* hafnium vanadium aluminum carbide (Hf3VAl2C2) (P3m1): PET-OMat-S (machine-learned potential) volume 15.5 Å³ per atom